DFT results

[r2SCAN+rVV10] LaAgSeS (R-3m): hole effective mass mh* in the (001) plane = 1.5 m₀, hole effective mass along the c axis = 1.9 m₀
[r2SCAN+U+rVV10] NaCo2(SO3)2(OH)·H2O (P-1, triclinic): n-type DOS effective mass = 11 m₀, effective density of states for electrons at T = 300 K = 9.8e+20 cm^-3, energy separation to the next conduction band of the same spin = 0.08 eV, energy distance to the bottom of the conduction band of opposite spin = 0.15 eV, mh* = 6.2 m₀, hole mass mh along the layers = 5.9 m₀